Calculations on AlSi2P in R3m, no. 160 with r2SCAN+rVV10 yield a modulus of elasticity in shear of 58 GPa and a Young's modulus of elasticity of 145 GPa. Calculations on VSiAs in Pnma, no. 62 with a learned potential, on slabs that it relaxed and DFT didn't yield a Wulff-averaged surface energy from slabs optimized by a machine learning interatomic potential without DFT relaxation of 1.82 J m⁻², a Wulff area fraction of the main facet family from slabs relaxed with a machine-learning potential but not with DFT of 25 %, an equilibrium morphology flatness from MLFF-optimised slabs without DFT re-optimisation of 1.07, an equilibrium morphology elongation (slabs optimised with an ML potential, not with DFT) of 1.03 and a sphericity Ψ of the Wulff construction from slabs optimized with a machine-learned interatomic potential and not with DFT of 0.96. With r2SCAN, we obtain for Ca3Ru4Si4 in I4/mmm an area-averaged γ of the equilibrium crystal shape (ECS) of 0.91 J m⁻², a largest {hkl} Wulff area fraction of 64 %, an equilibrium crystal shape (ECS) flatness of 3.67, a particle elongation (Gibbs–Wulff construction) of 1, a degree of sphericity of the equilibrium crystal habit of 0.69 and a formation energy at a particle size of 5 nm of -0.566 eV atom⁻¹. With r2SCAN, against HSE06's band edges, we obtain for interstitial H in BAs in R3m a donor ionization energy of 1.46 eV, an acceptor level above the VBM of 0.99 eV, a deepest defect level measured from the nearest band edge of 0.90 eV and a H⁺ interstitial formation energy at the valence band edge of 2.66 eV. Calculations on a (0001)-oriented Sc2TlB3 surface in P-6m2, no. 187 with r2SCAN yield a WF of 4.44 eV. Calculations on Al8V7SiO28 in P1, no. 1 with HSE06 yield a formation energy of -2.81 eV atom⁻¹. With r2SCAN+rVV10, we obtain for a (001)-oriented AgAl3Sb2Te2 surface in P-4m2, no. 115 an ionisation energy of 5.27 eV. With the study of a defect (r2SCAN, along one configuration coordinate), we obtain for the point defect Ni_Cu in ordered K0.5Na0.5CuTe0.5S0.5 in Pmmn, no. 59 a full width at half maximum of the defect emission at 300 K of 0.31 eV and a HR factor of the defect of 15.2.